DFT results

B2GP-PLYP-D3(BJ)//ωB97X-D3(BJ) gives the electron-induced loss of a singly charged hydrogen cation from gas-phase AlH$_2$(OSiH$_3$) leaving neutral AlH(OSiH$_3$) and 2 free electrons (remark: not checked against measurements) a thermochemical threshold at 0 K of 17.08 eV. B2GP-PLYP-D3(BJ)//ωB97X-D3(BJ) predicts that gas-phase negative ion formation via e⁻ + PdF$_3$ → PdF$_2$ + F⁻ (remark: not checked against measurements; a ground state's spin is unsure) has a thermochemical threshold at 0 K of -1.50 eV. ωB97M-V//ωB97X-D3(BJ) predicts that the capture of a free electron by vapor-phase SnCl$_3$(NSi$_2$H$_6$) with dissociation to SnCl$_3$⁻ + NSi$_2$H$_6$ (remark: not checked against measurements) has a thermochemical threshold at 0 K of -0.77 eV. B2GP-PLYP-D3(BJ)//ωB97X-D3(BJ) gives the gas-phase dissociative ionization e⁻ + HfMe(NMe2)2 → HfMe(NMe2) + NMe2⁺ + 2 e⁻ (remark: not checked against measurements; the spin-orbit correction may lower a closed shell slightly too much; a ground state's spin is unsure; the ion is taken intact, though it has a lower isomer) a thermochemical threshold at 0 K of 12.72 eV. CCSD(T)//ωB97X-D3(BJ) gives the gas-phase dissociative electron attachment e⁻ + SeH(iPr) → SeH⁻ + iPr (remark: not checked against measurements) a thermochemical threshold at 0 K of 0.46 eV. ωB97M-V//ωB97X-D3(BJ) gives the gas-phase ion-pair formation e⁻ + BBr3(thf) → BBr3⁻ + THF⁺ + e⁻ (thf: tetrahydrofuran) (remark: not checked against measurements) a thermochemical threshold at 0 K of 9.31 eV. CCSD(T)//ωB97X-D3(BJ) predicts that dissociative electron attachment to gas-phase Zn(O$_2$CH)$_2$ yielding rearranged Zn(O$_2$CH)⁻ and O$_2$CH (remark: not checked against measurements) has a thermochemical threshold at 0 K of 2.91 eV. B2GP-PLYP-D3(BJ)//ωB97X-D3(BJ) predicts that the SO$_2$⁺ + F + 2e⁻ channel in electron ionization of gaseous SO$_2$F (remark: not checked against measurements) has a thermochemical threshold at 0 K of 13.95 eV.